monoclinic BeZn₃Se₄ [Pm, monoclinic], (010) plane strained biaxially by +1.6% by SevenNet-l3i5 (machine-learned potential) -> strain-induced change in total energy 3.819 meV atom⁻¹, mean biaxial stress (tension positive) 1.720 GPa
tetragonal K₃In₂Br₅ [I4/mmm, tetragonal], [110], [001] shear strain component = +3.38% by DFT (LDA) -> strain-induced change in total energy 0.378 meV atom⁻¹, shearing stress (τ) 0.109 GPa
tetragonal PbTiO3 [P4mm], -3.6% uniaxial strain along [100], other dimensions held by AM05 -> strain-induced change in total energy 14.24 meV atom⁻¹, axial stress under uniaxial loading (tensile positive) -10.50 GPa
trigonal Sr₂CN₂F₂ [P-3m1, trigonal], under uniaxial strain of -1% in the [1-100] direction by DFT-r2SCAN -> strain-induced change in total energy 0.371 meV atom⁻¹, axial stress under uniaxial loading (tensile positive) -0.706 GPa
orthorhombic InGaAl₂N₄ [Amm2, orthorhombic], (001) plane strained biaxially by -1% by DFT-r2SCAN -> strain-induced change in total energy 1.949 meV atom⁻¹, mean biaxial stress (tension positive) -2.533 GPa
phenacite-type germanium(IV) nitride, (10-10) plane strained biaxially by -3% by PET-OMat-S (machine-learned potential) -> strain-induced change in total energy 24.64 meV atom⁻¹, mean biaxial stress (tension positive) -10.64 GPa
SiGe3O8 [P-4], -2.4% biaxial strain in the (001) plane by DFT-r2SCAN -> strain-induced change in total energy 1.987 meV atom⁻¹, mean biaxial stress (tension positive) -0.844 GPa
cubic AlN (aluminum nitride) [F-43m, cubic], under uniaxial strain of +0.75% in the [111] direction by MEAM (force field) -> strain-induced change in total energy 0.474 meV atom⁻¹, axial stress under uniaxial loading (tensile positive) 1.958 GPa
TeSe3O8 [Ama2], -3% uniaxial strain along [010] by r²SCAN+D3(BJ) -> strain-induced change in total energy 1.257 meV atom⁻¹, axial stress under uniaxial loading (tensile positive) -0.915 GPa
orthorhombic B₂S₃ (diboron trisulfide) [Cmc2₁, orthorhombic], under uniaxial strain of +1% in the [100] direction by DFT (LDA) -> strain-induced change in total energy 0.691 meV atom⁻¹, axial stress under uniaxial loading (tensile positive) 1.714 GPa
ZrS3 [P21/m], +2% uniaxial strain along [100] by PET-OMat-S+D3(BJ) (machine-learned potential) -> strain-induced change in total energy 2.614 meV atom⁻¹, axial stress under uniaxial loading (tensile positive) 2.014 GPa
tetragonal Nb₄Co₃Ir [I4/mmm, tetragonal], under uniaxial strain of -3% in the [110] direction by PET-MAD-S 1.6 (machine-learned potential) -> strain-induced change in total energy 1.458 meV atom⁻¹, axial stress under uniaxial loading (tensile positive) -1.048 GPa
Hf3Si2 [P4/mbm], -2% biaxial strain in the (110) plane by MACE-MPA-0 (machine-learned potential) -> strain-induced change in total energy 13.05 meV atom⁻¹, mean biaxial stress (tension positive) -6.131 GPa
InAlSb2 [P3m1], +4.5% biaxial strain in the (11-20) plane by DFT-r2SCAN -> strain-induced change in total energy 39.31 meV atom⁻¹, mean biaxial stress (tension positive) 4.055 GPa
ZnMoN2 [P63/mmc], +1% biaxial strain in the (0001) plane, other dimensions held by DFT (LDA) -> strain-induced change in total energy 4.459 meV atom⁻¹, mean biaxial stress (tension positive) 7.301 GPa
tetragonal CaMg₂H₆ [P4/mmm, tetragonal], (110) plane strained biaxially by +2.4% by DFT-r2SCAN -> strain-induced change in total energy 4.451 meV atom⁻¹, mean biaxial stress (tension positive) 2.449 GPa
tetragonal CdZnSi₂As₄ [I-4, tetragonal], (100) plane strained biaxially by +2% by PBEsol+D3 -> strain-induced change in total energy 6.638 meV atom⁻¹, mean biaxial stress (tension positive) 1.981 GPa
tetragonal Cu₂InGaS₄ [I-4, tetragonal], [001], [110] shear strain component = +3.6% by DFT-PBEsol -> strain-induced change in total energy 3.504 meV atom⁻¹, shearing stress (τ) 1.599 GPa
Ba2LaTaO6 [C2/m], -3% biaxial strain in the (001) plane, other dimensions held by vdW-DF2 -> strain-induced change in total energy 26.56 meV atom⁻¹, mean biaxial stress (tension positive) -8.702 GPa
CrNb2CN2 [Immm], -1.5% biaxial strain in the (010) plane by DFT-PBEsol (remark: doubtful) -> strain-induced change in total energy 9.536 meV atom⁻¹
orthorhombic K₂MgH₃F [Immm, orthorhombic], (001) plane strained biaxially by +1% by DFT (LDA) -> strain-induced change in total energy 0.560 meV atom⁻¹, mean biaxial stress (tension positive) 0.804 GPa
stannite Cu2CdSnSe4 [I-42m], +1.5% uniaxial strain along [001] by DFT-r2SCAN -> strain-induced change in total energy 0.617 meV atom⁻¹, axial stress under uniaxial loading (tensile positive) 0.557 GPa
trigonal Li₂Ta₂SeS₃ [P3m1, trigonal], under uniaxial strain of -0.75% in the [1-100] direction by DFT-PBEsol -> strain-induced change in total energy 0.521 meV atom⁻¹, axial stress under uniaxial loading (tensile positive) -1.412 GPa
hexagonal-diamond germanium, under uniaxial strain of +1.5% in the [1-100] direction by rSCAN -> strain-induced change in total energy 2.057 meV atom⁻¹, axial stress under uniaxial loading (tensile positive) 2.041 GPa